Simulation summary

crystal  space group  system  theory  formation energy [eV per atom]
BiCsLa2O6  F-43m  -  r²SCAN  -2.22
B6Be3Ni20  Fm-3m  -  r²SCAN  -0.26
Co2Ga2Sr  I4/mmm  -  r²SCAN  -0.16
BaBr6NaSc  P-31c  -  GGA-PBE  -1.85
WReB4  Pmma  -  r²SCAN  -0.41
Mn2Au4ZnAl  P4/mmm  -  GGA-PBE  -0.19
NiPoI6  R3  -  r2SCAN+rVV10  -0.26
AgF6I  Fm-3m  -  HSE  -1.41
B3Ca2H13  Pm  -  r²SCAN  -0.37
SrFe2O4  P21/m  -  r²SCAN  -2.06
CNTi2  I41/amd  spin-restricted  r²SCAN  -1.51
CaF6Pb  Fm-3m  -  HSE  -2.79
CoMoO6Ra2  Fm-3m  -  r2SCAN+U  -2.40
CuF6Ti  P-1  -  r²SCAN  -2.98
INa5O6  C2/m  -  r²SCAN  -1.46
AuCsO  Cmcm  -  r2SCAN+rVV10  -0.88
EuLi2S4Si  I-42m  -  GGA-PBE  -1.37
MnFeW2O8  P2/c  -  r2SCAN+U  -2.15
Nb7Sn4Ti5  P2  -  GGA-PBE  -0.22
Br3Cr7Se9  Cm  -  r²SCAN  -0.86
CrF4Sn  R3  -  GGA-PBE  -2.18
Cu2I3Tl  Cmcm  -  r²SCAN  -0.38
cubic Laves phase Pd2Sr  Fd-3m  -  r²SCAN  -0.66
BaCl4La3O4  P4mm  -  GGA-PBE  -2.85